First-principles data

When the barium bismuth oxide Ba2Bi2O5 (space group No. 14) is calculated with PBE, the mean electron mass is 0.66 m_e. When CuI (marshite, F-43m) is measured, the formation enthalpy is -67.8 kJ/mol (298 K). When rock salt CuI is calculated with r2SCAN+D3(BJ), the energy of formation is -0.1 eV/atom. We ran PBE on Y3TlZnP4 (space group P-43m) (+1.6% uniaxial strain along [111]) and found that its calculated band gap is 1.0 eV. When ordered Ge0.75Si0.25 (space group No. 115) is calculated with GFN1-xTB (tight binding), the elastic constant C44 is 43.95 GPa, the Poisson's ratio (Hill average) is 0.283, the Vickers hardness (empirical estimate) is 5.557 GPa, the longitudinal speed of sound in a polycrystal is 5.316 km/s, the transverse speed of sound in a polycrystal is 2.924 km/s and the elastic Debye temperature is 337.7 K. We ran revPBE on the strontium magnesium platinum oxide Sr3MgPtO6 (space group No. 167) (-1.6% uniaxial strain along [1-100]) (remark: doubtful) and found that its mean electron mass is 3.72 m_e. When In2NAs (space group No. 156) is calculated with PBEsol, the lattice constant a is 3.864 Å, the lattice constant c is 6.578 Å, the density is 6.220 g/cm³, the mean distance to the nearest neighbour is 2.290 Å, the shortest distance from As to its first shell of neighbours is 2.543 Å and the longest distance from As to its first shell of neighbours is 2.655 Å. When CuAu-type NaBi is calculated with PBEsol (remark: without LO-TO splitting), the top optical phonon is 168 cm-1. We ran LDA on HfZrS4 (space group P-3m1) (+3% biaxial strain in the (0001) plane) and found that its calculated smallest direct gap is 1.117 eV.